According to LDA, NbO$_4$Ti(100) surface in Pmma, No. 51 (5.8 Å thick) has a density of states within about 0.2 eV of the Fermi level of 0.446 states/eV per atom and a largest spin moment on one atom of 0.001 μB.
According to PBEsol+SOC, a (100)-oriented surface of cobalt monogermanide (CoGe) in Pnma, No. 62 (5.4 Å thick) has a density of states within about 0.2 eV of the Fermi level of 1.106 states/eV per atom, a largest spin moment on one atom of 1.215 μB and a largest orbital moment on one atom, in size of 0.116 μB.
According to v2-sregTM, AsAuTe(100) surface in C2/m, No. 12 (11.9 Å thick) (remark: doubtful) has a density of states within about 0.2 eV of the Fermi level of 0.411 states/eV per atom.
According to PBEsol, As$_2$IrLa(11$\bar{2}$0) surface in R$\bar{3}$m, No. 166 (8.1 Å thick) (remark: doubtful) has a density of states within about 0.2 eV of the Fermi level of 0.504 states/eV per atom.
At the r2SCAN level, a (100) film of ScAlGe (about 8 Å thick (on the ordered crystal's own axes), with Ga for the outermost Al) shows a density of states within about 0.2 eV of the Fermi level of 0.447 states/eV per atom.
According to r²SCAN+D4, AlCuZn$_2$(100) surface in I4/mmm, No. 139 (3.8 Å thick) has a density of states within about 0.2 eV of the Fermi level of 0.489 states/eV per atom.
According to r²SCAN+SOC, the (10-10) surface of Ti6PtGe2 in P-62m (18.6 Å film) has a density of states within about 0.2 eV of the Fermi level of 1.076 states/eV per atom.
According to HSE06, a slab cut parallel to the (001) plane of Al$_2$NiPd$_6$ (~12 Å thick ({110} of the parent tetragonal lattice), outermost Al replaced by Ga) has a density of states within about 0.2 eV of the Fermi level of 0.334 states/eV per atom.
At the PBEsol level, Al$_3$Ir(110) surface in Pnma, No. 62 (7.8 Å thick) shows a density of states within about 0.2 eV of the Fermi level of 0.356 states/eV per atom.
According to BEEF-vdW, Hf$_2$N$_4$Zr$_3$(10$\bar{1}$0) surface in P$\bar{3}$m1, No. 164 (5.6 Å thick) has a density of states within about 0.2 eV of the Fermi level of 0.790 states/eV per atom.
According to LDA, full-Heusler NiRh$_2$Sn has a density of states within about 0.2 eV of the Fermi level of 1.406 states/eV per atom, a mean Fermi velocity of 1.813 10⁵ m/s, a spin polarisation near the Fermi level of -53.24 % and a largest spin moment on one atom of 0.493 μB.
According to r2SCAN, CrB-type AlHf(110) surface (12.3 Å thick) has a density of states within about 0.2 eV of the Fermi level of 0.832 states/eV per atom.
At the PBEsol level, CaGaIr$_2$Si(100) surface in P4/nmm, No. 129 (6.2 Å thick) shows a density of states within about 0.2 eV of the Fermi level of 0.420 states/eV per atom.
According to vdW-DF3-opt1, As$_2$BaNiZn(100) surface in I$\bar{4}$m2, No. 119 (8.2 Å thick) has a density of states within about 0.2 eV of the Fermi level of 0.513 states/eV per atom.
According to PBEsol, Ag$_5$La$_4$Sr(110) surface in P4/mmm, No. 123 (5.3 Å thick) has a density of states within about 0.2 eV of the Fermi level of 1.334 states/eV per atom.
At the r2SCAN level, Mn2VS4 in C2/m shows a density of states within about 0.2 eV of the Fermi level of 0.389 states/eV per atom, a spin polarisation near the Fermi level of 99.97 % and a largest spin moment on one atom of 4.157 μB.
According to HSE06, BCo$_6$Sn$_2$(111) surface in Fm$\bar{3}$m, No. 225 (4.3 Å thick) has a density of states within about 0.2 eV of the Fermi level of 0.201 states/eV per atom and a largest spin moment on one atom of 1.934 μB.
At the HSE06 level, ScCo2BSi in I4mm shows a density of states within about 0.2 eV of the Fermi level of 0.264 states/eV per atom.
According to HSE06, Al$_4$Ir$_2$Mn in R$\bar{3}$m, No. 166 has a density of states within about 0.2 eV of the Fermi level of 0.223 states/eV per atom, a spin polarisation near the Fermi level of -32.70 % and a largest spin moment on one atom of 3.946 μB.
According to rVV10, MoReS$_6$Ti in Cm, No. 8 has a density of states within about 0.2 eV of the Fermi level of 0.203 states/eV per atom.
At the LDA level, a slab cut parallel to the (110) plane of RhZn (t ≈ 10 Å, outermost Rh atoms replaced with Ni) shows a density of states within about 0.2 eV of the Fermi level of 0.540 states/eV per atom.
At the rev-vdW-DF2 level, As$_2$LaZn(100) surface in P4/nmm, No. 129 (4.1 Å thick) (remark: doubtful) shows a density of states within about 0.2 eV of the Fermi level of 0.562 states/eV per atom.
According to LDA, a slab cut parallel to the (0001) plane of Cu$_3$Sn (around 8 Å in thickness) has a density of states within about 0.2 eV of the Fermi level of 0.279 states/eV per atom.
According to r²SCAN+D3(BJ), a sheet of ZrTiSe2Te2 in P2/m (2 layers) has a density of states within about 0.2 eV of the Fermi level of 0.224 states/eV per atom.